Calculated properties

With PET-MAD-S 1.6 (machine-learned potential), we obtain for ferroelectric sodium nitrite (010) (8.1 Å film) a surface energy σ of 0.43 J m⁻².
With PET-OMat-S (machine-learned potential), we obtain for HfMoC (11-20) in P3m1 (7.8 Å film) a surface energy σ of 2.57 J m⁻².
Calculations on the (001) surface of EuS in Fm-3m (5.7 Å film) with DFT (PBEsol) yield an average nearest-neighbor distance of 2.821 Å, a slab thickness between the outermost nuclei of 2.950 Å and a minimum nearest-neighbour distance of 2.821 Å.
Calculations on YScInGaN4 in P2/m with PBE0 yield a calculated electronic band gap of 3.52 eV.
Calculations on a neutral oxygen vacancy (next to 4 Mg and 2 Zn) in ordered Mg0.8Zn0.2O in C2/m (30-atom cell) with HSE06@PBE yield a calculated widest gap in the density of states around EF of 3.993 eV and a calculated energy gap between occupied and unoccupied states of 3.993 eV.
Calculations on Na2CdSnS4 (001) in I-42m (9.9 Å film) with PBE+D3(BJ) yield an ionisation energy of 6.12 eV.
With WC, we obtain for CaBe2CS (11-20) in P3m1 (6.9 Å film) (remark: doubtful: it includes the strain energy of another functional's geometry) a surface energy σ of 0.93 J m⁻².
Calculations on Cs2LiVS4 in Fddd with MACE-MPA-0 (machine-learned potential) yield a formation enthalpy of -1.23 eV per atom.
Calculations on ordered Mg0.5Zn0.5O (11-20) in P3m1 (9.8 Å film) with DFT (PBE) yield a CBM depth below vacuum of 3.25 eV.
With DFT (PBEsol), we obtain for MgZnSn2O6 in R3 a calculated electronic band gap of 1.96 eV.
In the lab, MgSnO3 (phase not stated) shows an optical gap of 3.38 eV (film, direct allowed, spray-deposited from 1:1 Mg:Sn solution, annealed at 500 C, Tauc plot). With hybrid DFT (HSE06), we obtain for ilmenite magnesium metastannate a calculated electronic band gap of 4.16 eV.
With DFT (PBEsol), we obtain for Sb substituting for Si in pyrite-type SiP2 in Pa-3 (1 in 8) a length of lattice vector a of 5.774 Å, a mean dopant-site bond length (CN = 6) of 2.602 Å and a relative change in volume per atom of 3.981 %.
Calculations on L12 Ni3Fe in Pm-3m with vdW-DF-C09 (remark: doubtful) yield an average vF of 2.964 10⁵ m/s.
With DFT (r2SCAN), we obtain for neutral copper at an interstitial site in ordered Ge0.9Si0.1 in R3m (40-atom cell, Si-rich) (remark: doubtful: it includes the strain energy of another functional's geometry) a ΔEf of 1.83 eV.
Calculations on a film, in (11-20) orientation, of ordered Sc0.5In0.5N (about 7 Å thick, with Y for the outermost Sc) with hybrid DFT (HSE06) yield a calculated electronic band gap of 2.15 eV.
Calculations on a 2D form of MoSSe with DFT (PBE) yield a length of lattice vector a of 3.249 Å and a geometric thickness (center to center of the outermost atoms) of 3.233 Å.
Calculations on Al4HfZrC5 in R3m with PET-MAD-S 1.6 (machine-learned potential) yield an average volume per atom of 11.9 Å3/atom.
When undoped SiO2 (phase not stated) is measured, the band gap is 9.0 eV (300 K). Calculations on an aluminum-on-silicon substitution in orthorhombic tridymite (silicon dioxide) in C2221 (1 in 12) with hybrid DFT (HSE06) yield a calculated widest gap in the density of states around EF of 6.549 eV, a calculated energy gap between occupied and unoccupied states of 0.308 eV, a total spin magnetic moment of the cell of 1 Bohr magnetons and a largest local spin magnetic moment μ_spin of 0.235 Bohr magnetons.
With RPBE, we obtain for a neutral Si vacancy (site 3 of 3) in GeSi5 in I-4m2 (30-atom cell, Ge-rich) (remark: doubtful: it includes the strain energy of another functional's geometry) a ΔEf of 2.79 eV.
With SevenNet-l3i5+D3(BJ) (machine-learned potential), we obtain for a neutral F interstitial in ZrSSe in P3m1 (27-atom cell, from the pure elements) a ΔEf of -2.07 eV.
With DFT (LDA), we obtain for a film, in (010) orientation, of GaAl2N3 (about 14 Å thick ({110} on the underlying cubic axes), with Sc for the outermost Al) an ionisation energy of 3.62 eV.
Calculations on In5Al2P7 in R3m with DFT (PBE) yield a calculated widest gap in the density of states around EF of 1.117 eV and a calculated energy gap between occupied and unoccupied states of 1.117 eV.
With DFT (PBE), we obtain for MnFe3 (010) in Cmmm (4.0 Å film) (remark: doubtful) an E_vac − EF of 4.82 eV.
With DFT (PBEsol), we obtain for VNbS4 in Cmmm a D(E) averaged from about 0.4 eV below to about 0.4 eV above EF of 0.651 states/eV per atom.
With DFT (r2SCAN), we obtain for ullmannite-type PdSbS (001) (9.4 Å film) a D(E) averaged from about 0.2 eV below to about 0.2 eV above EF of 0.426 states/eV per atom.
Calculations on TiCoSi (100) in Pnma (9.2 Å film) with DFT (PBE) yield a surface energy σ of 2.65 J m⁻².
With DFT (PBEsol), we obtain for Br substituting for S (next to 3 Sc) in a sheet of Sc2Ge2S5 (1 in 20) a substitution energy E_sub of 0.25 eV.
Calculations on Sb substituting for Si (next to 4 Si and 4 Ti) in ZrTi3Si8 in Amm2 (1 in 24) with PET-OMat-S (machine-learned potential) yield a substitution energy E_sub of 1.21 eV.
Calculations on the (001) surface of ZnWO4 in P2/c (9.9 Å film) with PET-MAD-S 1.6 (machine-learned potential) yield a surface energy σ of 1.03 J m⁻².
Calculations on a film, in (001) orientation, of TiRuSi (about 7 Å thick (on the ordered crystal's own axes), with C for the outermost Si) with DFT (PBEsol) yield a D(E) averaged from about 0.2 eV below to about 0.2 eV above EF of 0.668 states/eV per atom.
With AM05, we obtain for cubic SbNa3 (110) (10.7 Å film) (remark: doubtful: it includes the strain energy of another functional's geometry) a surface energy σ of 0.39 J m⁻².
Calculations on GaAl2In2Sb5 in Cm with r²SCAN+D3(BJ) (remark: doubtful: it includes the strain energy of another functional's geometry) yield a formation enthalpy of -0.22 eV per atom.